Simulation summary

We ran rev-vdW-DF2 on the band of the rock of CH3 bonded to C (mixed with the rock of CH3 bonded to N; rock of CH2 bonded to C and N; the highest in wavenumber of 4 such; one mode per cell) at the reacting site after the step N-H* + Hf(NEtMe)4 → N-Hf(NEtMe)3* + HNEtMe on α-cristobalite SiO2(101) at a coverage of 4.9 NH2 nm⁻² (cell area 1.6 nm²) (remark: such values missed their lab check in r2SCAN+rVV10; one of several forms of this termination; the product may have lower forms) and found that its harmonic vibrational frequency is 1187 1/cm.
We ran B2GP-PLYP-D3(BJ)//ωB97X-D3(BJ) on the gas-phase dissociative electron attachment e⁻ + ZnCl2(SMe2) → ZnCl(SMe2) + Cl⁻ (remark: not checked against measurements) and found that its reaction threshold energy from thermochemistry at 0 K is 1.04 eV.
We ran rev-vdW-DF2 on CH2N on Co/Si-terminated CoSi(100) (remark: this method missed its lab check) and found that its formation energy referenced to gas-phase CH4, NH3 and H2 is 1.20 eV.
We ran HSE06 on r²SCAN geometries on a Ga atom (bonded to 4 O; 3.15 Å from the defect) at an O vacancy holding one H (charge +1; as H on metal; the missing O was bonded to 1 In, 1 Ga and 1 Zn; nearest metals Ga at 1.8 Å, Zn at 1.9 Å, In at 2.2 Å, Zn at 3.2 Å and Ga at 3.2 Å) in amorphous InGaZnO4 (cooled at 270 K/ps) (remark: such values missed their lab check; a learned potential made the glass; the sign means little, as η is near 1) and found that its NQCC C_Q for Ga-71 is -18.5 MHz.
When the reaction O-H* + Ru(EtCp)2 → O-Ru(EtCp)* + EtCpH (Ru(EtCp)2 = bis(ethylcyclopentadienyl)ruthenium) on 4H-SiC(0001) surface with one OH group bonded to each topmost Si (0.98 nm² slab cell, gas phase at 10 Pa) is calculated with transition-state theory on ωB97M-V//r²SCAN+rVV10 (remark: r2SCAN+rVV10 missed its lab check on sticking probabilities; a higher saddle may lie on the way; crowded by its periodic images; on the hexagonally stacked one of this polytype's two terraces; the saddle covers only part of the step), the Arrhenius parameter Ea for the rate constant from the adsorbed state at 250 °C is 2.99 eV, the common logarithm of the forward reaction rate coefficient (per second, from the adsorbed state) at 250 °C is -17.3, the common logarithm of the rate coefficient for the reverse process (per second) at 250 °C is 10.3 and the log10 of the reaction probability per impingement at T = 250 °C is -27.3.
When H at the (11-22)[1-100] symmetric tilt grain boundary in hcp Ru (one solute atom per 0.95 nm²) is calculated with r2SCAN meta-GGA (remark: only its sign was checked against measurements; the host has moments that may be an artifact), the Rice-Wang change in work of separation per solute atom, solute at its most stable site on either fracture surface (negative if embrittling) is -0.91 eV and the ΔW_sep per unit area with the solute on its preferred fracture surface, at the most stable site is -0.15 J m-2.
When an As–Zn defect pair (As_Si–Zn_Si) in Si (silicon) (charge 0, spin 1/2, about Cs symmetry, nucleus: Si with 1 Zn at 2.34 Å and 3 Si at 2.34 Å, 3.96 Å from the atom with the most spin) is calculated with r²SCAN on HSE06 geometries, the Voronoi spin population of the atom is 0.006 electrons.
We ran r2SCAN meta-GGA on polar o-HfO2 co-doped on the cation sublattice with In (6.25%) and Ta (6.25%) (zero stress, one Hf28In2Ta2O64 special quasirandom structure (SQS)) (remark: not checked against measurements) and found that its a lattice parameter is 5.250 Å, its lattice constant b is 5.025 Å and its unit-cell parameter c is 5.061 Å.
When the reaction [C4H7O2]* + Mo(CO)6 → [C4H7O2]Mo(CO)5* + CO at a full inhibitor layer of butanoic acid (bound by nPrCOOH + OH* → C4H7O2* + H2O; 4.5 per nm²), less one molecule per cell, on amorphous Al2O3 surface bearing 7.2 OH groups per nm² (1.11 nm² slab cell, gas phase at 10 Pa) is calculated with transition-state theory on ωB97M-V//r²SCAN+rVV10 (remark: not checked against measurements; an unconfirmed saddle; one patch of a glass that a learned potential made; the reference layer relaxed to a lower form; the slab has a lower form; with estimated vibrations), the lg(r_net / s⁻¹) per site, competing pathways excluded, T = 150 °C is -9.3, the lg(r_net / s⁻¹) per site, competing pathways excluded, T = 250 °C is -7.7 and the lg(r_net / s⁻¹) per site, competing pathways excluded, T = 350 °C is -6.6.
When the H3PO4-facilitated splitting of the Si–N linkage of Si(NHSiH3)3-NH2 (a molecular model of silicon nitride) by water in aqueous media (3 additional explicit H₂O, etchant at 1 mol L⁻¹, alternative pathway (associative) rather than the lowest found) is calculated with ωB97M-V/SMD//B3LYP-D4 (remark: this method missed its lab check; ωB97M-V's Si-N barriers are far below those from measured etch rates), the largest free energy barrier at 25 °C measured from the reactants or any preceding minimum is 56.9 kJ mol⁻¹.
When the etch step *MoO2Cl + *Cl → MoO2Cl2(g) (the Mo is an adatom, and takes Cl from the terrace) on Mo(110) with 5.4 Cl/nm² on the terrace (1.12 nm² surface cell) is calculated with r²SCAN+rVV10, the ZPE correction to the activation energy (from the start of the reaction path) is -0.01 eV.
When wurtzite AlN with Y on 25% of the cation sites, with the dopants confined to every second basal plane (stress-free, Al36Y12N48 cell) is calculated with r²SCAN+rVV10, the ε⊥^S (static, E ⊥ c) is 10.19 and the clamped static relative permittivity along the c axis is 10.49.
We ran r2SCAN meta-GGA on a Hf self-interstitial in monoclinic hafnium dioxide (charge 0, atom: Hf with 6 O at 2.11 to 2.73 Å and 3 Hf at 2.58 to 2.85 Å, part of the defect) and found that its QTAIM atomic charge of Hf in the ground state is 1.39 e and its defect-induced change in the Bader charge on hafnium is -1.26 e.
We ran r²SCAN on r²SCAN+rVV10 geometries on a surface W atom (bonded to 10 W, and to N of the adsorbate; 0.1 Å above the adsorbate-free surface's top heavy atom; one of 2 alike) beside reacted Sn(NMe2)4 (split into C4H12N2Sn (on W) and 2 × C2H6N (on W)) on bare W(110) surface (adsorption density 0.88 nm⁻²) (remark: other products may be lower) and found that its atoms-in-molecules (AIM) charge on W in the ground state is 0.30 e and its net Bader charge of the core-ionized tungsten atom, core-hole charge included is -0.29 e.
We ran r²SCAN+rVV10 on wurtzite AlN co-doped with Si on 2.08% of cation sites and C on 2.08% of anion sites (zero stress, one Al47SiCN47 special quasirandom structure (SQS)) and found that its ε⊥^S (static, E ⊥ c) is 7.83 and its clamped static relative permittivity along the c axis is 9.27.
When gaseous i-Si4H10 (name: isotetrasilane) is calculated with ωB97M-V without VV10//ωB97X-D3(BJ), the molecular dipole moment is 0.21 D.
We ran r²SCAN molecular dynamics on one impact of a neutral 25 eV He atom on monolayer of MoS2 (incident along the normal, on a line that passes 1.44 Å from S at the top and 1.89 Å from S at the top, slab at 0 K, depths below the host's highest atom, negative above it) (remark: one trajectory, not a mean) and found that its ΔE_pot at 69.6 fs is 0.41 eV.
We ran scalar-relativistic ωB97M-V on a neutral Rh atom interacting with a neutral Ir atom in vacuum (lowest-energy spin-unrestricted solution found) (remark: unlike r2SCAN's) and found that its N↑ − N↓ at 0.45 Å separation is 0.00 and its N↑ − N↓ at 1.2 Å separation is 0.00.
We ran optB88-vdW//rev-vdW-DF2 on the surface reaction Al(N(CH3)2)2F(ads) → Al(N(CH3)2)F(ads) + N(CH3)2(ads) on CoAl(110) with mixed Al/Co termination (remark: the same calculation in rev-vdW-DF2 missed its lab check; the barrier may be far too high, as the path may not begin at the reactant's lowest pose) and found that its barrier height from the adsorbed reactant to the transition state is 0.68 eV and its saddle-point energy with respect to the gaseous reactant is -2.04 eV.
We ran r2SCAN meta-GGA on polar orthorhombic HfO2 (space group 29) with cation-site Al at 12.5% and compensating O vacancies on 3.12% of the O sublattice ((111) film, -2% biaxial strain, Hf28Al4O62 SQS cell, single domain, axis 1 = long axis, axis 3 ∥ P (fluorite reference)) (remark: not checked against measurements; a more distorted form of the stress-free polar phase is lower) and found that its e33 is -2.05 C m⁻², its e31 is -1.37 C m⁻², its e32 is -1.33 C m⁻², its e15 is 0.07 C m⁻² and its e24 is 0.87 C m⁻².
We ran RPBE on rescaled r²SCAN geometries on a free-standing 0.96 nm diameter [100] nanowire of TiN (titanium mononitride) [Fm-3m] (32 atoms per unit cell, composition Ti16N16) (remark: not checked against measurements) and found that its E − E_bulk per atom at 0 K is 0.343 eV/atom and its energy relative to bulk, normalised to the nominal surface area (T = 0 K) is 1.36 J m-2.
When the reaction MoBr2* → MoBr* + Br* on Mo/N-terminated β-Mo2N(001) is calculated with optB88-vdW//rev-vdW-DF2 (remark: the same calculation in rev-vdW-DF2 missed its lab check), the barrier height from the adsorbed reactant to the transition state is 0.43 eV.
When the anatase polymorph of TiO2 (C2/c phase, (112) film, biaxial strain of +3%) is calculated with r²SCAN+rVV10 (remark: not checked against measurements), the average Ti bond length is 1.960 Å, the minimum first-shell bond length R_min of Ti is 1.942 Å, the Ti effective coordination number is 6, the maximum Ti displacement from the ideal position is 0.05 Å and the maximum O displacement from the ideal position is 0.06 Å.
We ran ωB97M-V//ωB97X-D3(BJ) on the gas-phase dissociative ionization e⁻ + Ga(EtCp)Me → Ga(EtCp)⁺ + CH3 + 2 e⁻ (remark: not checked against measurements) and found that its reaction threshold energy from thermochemistry at 0 K is 8.08 eV.